| Crystal | Case | Theory | Remark | Result |
|---|---|---|---|---|
| bare, unpassivated (001) surface of the monoclinic polymorph of HfO₂ | surface Hf atom (bonded to 5 O; 0.9 Å below the surface's top heavy atom; one of 4 alike) | PBEsol ΔSCF on r2SCAN+rVV10 geometries | its lab check passed, but had no case like this; the surface is metastable, as it has a lower form; its calibration, in a metal, may not carry over; less sure for a transition metal in a compound | Hf 4f7/2 binding energy (referenced to the vacuum level, calibrated to one measured line) 21.82 eV |
| SiO₂(101) (α-cristobalite, single SiOH: 4.9 nm⁻²) | Hf atom (in Cl3GeH2HfO3; bonded to O and 3 Cl, and to O of the surface) of the adsorbed product of the step Ge-O-H* + HfCl4 → Ge-O-HfCl3* + HCl (earlier: GeCl4 binds at O-H and loses Cl as HCl, then H2O replaces the grafted group's Cl with OH, releasing HCl (three times)), surface coverage 0.61 nm⁻² | HSE06 ΔSCF on r2SCAN+rVV10 geometries | its lab check passed, but had no case like this; its calibration, in a metal, may not carry over; the product may have lower forms; less sure for a transition metal in a compound | Hf 4f7/2 core-electron binding energy (CEBE) from the adsorbate-free substrate's vacuum level on a scale anchored to one measured line 23.12 eV |